Task: estimate the PBEsol result for Ti4N4SO in Cm.
Answer: average bond length from O to its 2 closest atoms 1.815 Å and average bond length from S to its 2 closest atoms 2.277 Å